First-principles data

At the r2SCAN+rVV10 level, Hf0.5Zr0.5O2:Sc (Pca2₁, 6.25% cation-site substitution, 1.56% of O sites vacant for charge balance) ((001) film at +2% biaxial strain, one quasi-random Hf15Zr15Sc2O63 cell) shows a mean Bader charge on Sc atoms of 2.12 e, a mean Bader charge on Hf atoms of 2.73 e, a mean Bader charge on Zr atoms of 2.69 e and a mean Bader charge on O atoms of -1.36 e.
According to r2SCAN+rVV10, antipolar orthorhombic (Pbca) Hf0.5Zr0.5O2 with Sc on 6.25% of the cation sites and compensating vacancies on 1.56% of the O sites (stress-free, one quasi-random Hf15Zr15Sc2O63 cell) has a mean Bader charge on Sc atoms of 2.11 e, a mean Bader charge on Hf atoms of 2.73 e, a mean Bader charge on Zr atoms of 2.69 e and a mean Bader charge on O atoms of -1.36 e.
At the r2SCAN+rVV10 level, non-polar orthorhombic (Pbcn) HfO2 with Sc on 6.25% of the cation sites, compensating vacancies on 1.56% of the O sites and uncompensated vacancies on 3.12% of the O sites (stress-free, one quasi-random Hf30Sc2O61 cell) shows a mean Bader charge on Sc atoms of 2.12 e, a mean Bader charge on Hf atoms of 2.65 e and a mean Bader charge on O atoms of -1.37 e.
At the r2SCAN+rVV10 level, scandium and tantalum co-doped Hf0.5Zr0.5O2, antipolar orthorhombic phase (Pbca), at 3.12% and 3.12% of cation sites, respectively (stress-free, one quasi-random Hf15Zr15ScTaO64 cell) shows a mean Bader charge on Sc atoms of 2.14 e, a mean Bader charge on Hf atoms of 2.73 e, a mean Bader charge on Zr atoms of 2.69 e, a mean Bader charge on Ta atoms of 3.04 e and a mean Bader charge on O atoms of -1.35 e.
At the r2SCAN+rVV10 level, antipolar orthorhombic (Pbca) HfO2 doped with 18.8 cat.% Sc, charge-compensated by oxygen vacancies on 4.69% of the O sites (stress-free, one quasi-random Hf26Sc6O61 cell) shows a mean Bader charge on Sc atoms of 2.12 e, a mean Bader charge on Hf atoms of 2.72 e and a mean Bader charge on O atoms of -1.37 e.
At the r2SCAN+rVV10 level, scandium and tantalum co-doped HfO2, antipolar orthorhombic phase (Pbca), at 3.12% and 3.12% of cation sites, respectively (stress-free, one quasi-random Hf30ScTaO64 cell) shows a mean Bader charge on Sc atoms of 2.14 e, a mean Bader charge on Hf atoms of 2.73 e, a mean Bader charge on Ta atoms of 3.04 e and a mean Bader charge on O atoms of -1.36 e.
According to r2SCAN+rVV10, polar orthorhombic (Pca21) ZrO2 with Sc on 6.25% of the cation sites and compensating vacancies on 1.56% of the O sites (clamped to the polar phase's (001) plane at 0% biaxial strain, in its own lowest orientation, one quasi-random Zr30Sc2O63 cell) has a mean Bader charge on Sc atoms of 2.12 e, a mean Bader charge on Zr atoms of 2.69 e and a mean Bader charge on O atoms of -1.35 e.
At the r2SCAN+rVV10 level, P42/nmc tetragonal Hf0.25Zr0.75O2, Sc on 6.25% of cation sites, compensating O vacancies on 1.56% of O sites (stress-free, one quasi-random Zr23Hf7Sc2O63 cell) shows a mean Bader charge on Sc atoms of 2.13 e, a mean Bader charge on Zr atoms of 2.70 e, a mean Bader charge on Hf atoms of 2.73 e and a mean Bader charge on O atoms of -1.36 e.